First-principles data

At the PBE level, Ag6AsNO8 (P23, no. 195) shows a formation energy of -0.25 eV/atom.

At the r2SCAN+rVV10 level, LiCdPtSn (F-43m) (remark: doubtful: it includes the strain energy of another functional's geometry) shows a formation energy of -0.51 eV/atom.

According to PBEsol, HgSbTe2 (P-6m2) (remark: doubtful: it includes the strain energy of another functional's geometry) has a formation energy of 0.12 eV/atom.

At the LDA level, Ca4Cl5F3 (P-43m) shows a formation energy of -3.18 eV/atom.

At the MS2 level, SnGe2Si2 (Cm) (remark: doubtful: it includes the strain energy of another functional's geometry) shows a formation energy of 0.09 eV/atom.

At the PBEsol level, TiTaC2 (R-3m, no. 166) shows a formation energy of -0.84 eV/atom.

At the WC level, Ti2ZrSnO8 (I-4, no. 82) shows a formation energy of -2.85 eV/atom.

According to PBEsol, CuYOS (R3m, no. 160) has a formation energy of -1.95 eV/atom.